Crystal	Space group	System	Functional	Result
Zn3STe2	Cm	(010) slab, 6.3 Å thick film	GGA-PBEsol	IP 5.31 eV
P2S3	C2/m	-	PBE+D3(BJ)	volume per atom 18.7 Å^3/atom
GaIn2As3	Imm2	(100) slab, 4.2 Å thick film	PET-MAD-S 1.6+D3(BJ) (machine-learned potential)	surface energy per unit area 0.60 J m⁻²
VTaO5	P2_1/m	(010) slab, 7.5 Å thick film	r2SCANh	IP 7.52 eV
BiYCd2O4Br2	Pm	-	GGA-PBEsol	calculated VBM–CBM gap 2.80 eV
Ni5Pd2	C2/m	(100) slab, 4.0 Å thick film	DFT-LDA	N(E) within ~0.2 eV of E_F 2.163 states/eV per atom; electron spin polarization in an energy window around E_F -80.25 %; largest local spin magnetic moment μ_spin 0.836 Bohr magnetons
CdHgS2	Pmn21	(100) surface, 8.3 Å film	GGA-PBEsol	surface energy per unit area 0.30 J m⁻²
Ag5ZnSb2	C2	distant pair	PET-OMat-S (machine-learned potential)	pair interaction energy (negative = attractive) -0.081 eV